Simulation summary

hexagonal Rb₂MnF₆, spins alternating (0001) planes / DFT (PBEsol) / total magnetic moment per atom 0.00 μB/atom
Ag2PdAl3 [P3m1] / r²SCAN-L (remark: doubtful) / density of states N(E) averaged over approximately EF ± 0.2 eV 0.296 states/eV per atom
Ag₇Ni₂ [I4/mmm, tetragonal], started as Immm / DFT (r2SCAN) / mean atomic volume 15.8 Å³/atom
CoPd₇Pt [Imm2, orthorhombic], spins ferromagnetic / DFT (PBEsol) / total magnetic moment per atom 0.52 μB/atom
CaRhO [P4₂/mmc, tetragonal] / DFT (r2SCAN) / formation enthalpy -1.41 eV per atom
CS₁₄ [R3̄m, rhombohedral], at 4.5 GPa / r²SCAN+D3(BJ) / lowest optical phonon frequency at Γ (imaginary shown as negative) 37.17 cm-1
Ta₆NbMo₅ [Immm, orthorhombic] / r²SCAN+rVV10 / formation enthalpy -0.16 eV per atom
Hf₂ZnAl [Amm2, orthorhombic] / HISS+SOC / density of states N(E) averaged over approximately EF ± 0.2 eV 0.458 states/eV per atom / ⟨vF⟩ 6.192 10⁵ m/s
ordered Sn₀.₂Ge₀.₄Si₀.₄ [Imm2, orthorhombic], +4.5% uniaxial strain along [100] / DFT (r2SCAN) / largest Si–ligand distance in the first coordination shell 2.599 Å / mean strain normal to the load axis -0.964 %
Ag₂Al [Cmcm, orthorhombic] / DFT (r2SCAN) / formation enthalpy -0.05 eV per atom
RbAuF₆ [R3̄, rhombohedral], +1% biaxial strain in the (0001) plane / hybrid DFT (HSE06) (remark: doubtful: two programs disagree under PBEsol) / mean distance to the closest neighbouring atom 2.050 Å
Ne [Fm3̄m, cubic] / rVV10 (remark: doubtful: two programs disagree under rVV10) / harmonic mean of the directional hole effective masses 5.583 m0
BaSrCrNbO₆ [F4̄3m, cubic], spins alternating (001) planes / GAM / highest spin moment of any atom 2.883 μ_B / energy referenced to the state obtained from a ferromagnetic (FM) initial guess -25.03 meV per Cr atom
LiGaSe₂ [P4/nmm, tetragonal], Pccm order with 0% unlike pairs / HSE06+D3(BJ) / calculated bandgap 0.00 eV [expt.: LiGaSe2 (Pna21): band gap = 3.34 eV (single crystal, 298 K)]
LiTaI₆ [C2/m, monoclinic] / PET-OMat-S+D3(BJ) (machine-learned potential) / mean atomic volume 35.0 Å³/atom
ordered MnS₀.₅Se₀.₅ [I4₁/amd, tetragonal], on the lattice of Mg2SSe / DFT (r2SCAN) / density of states N(E) averaged over approximately EF ± 0.2 eV 0.117 states/eV per atom / spin polarisation in the vicinity of the Fermi level 40.28 % / highest spin moment of any atom 4.502 μ_B
Rh₄Cu₂In₂BC [I4/mmm, tetragonal], +6.75% shear strain between [110] and [001] / AM05 / density of states N(E) averaged over approximately EF ± 0.2 eV 0.331 states/eV per atom
CaLa₂Ag₆ [P6/mmm, hexagonal], -2.4% uniaxial strain along [11-20] / DFT (PBEsol) / density of states N(E) averaged over approximately EF ± 0.2 eV 0.773 states/eV per atom / elastic strain energy 1.946 meV/atom / uniaxial tensile stress (negative in compression) -1.172 GPa
PdF2-type NiF2 [Pa-3], spins up-up-down-down / DFT (PBEsol) / calculated bandgap 1.03 eV [expt.: NiF2 (P42/mnm): band gap = 9.0 eV]
C₃H₁₂GaN [R3m, rhombohedral] / r²SCAN+D3(BJ) / harmonic mean of the directional hole effective masses 2.062 m0
YSe₂ [Immm, orthorhombic] / hybrid DFT (HSE06) / calculated min. direct gap 1.608 eV
Pt₆GaGe [I4̄2m, tetragonal] / DFT (PBEsol) / density of states N(E) averaged over approximately EF ± 0.2 eV 0.543 states/eV per atom
Ca₂MgAu₂ [Immm, orthorhombic] / DFT (r2SCAN) / mean atomic volume 24.4 Å³/atom
TiSb3P [Pm], +3% uniaxial strain along [010] / hybrid DFT (HSE06) / mean atomic volume 23.6 Å³/atom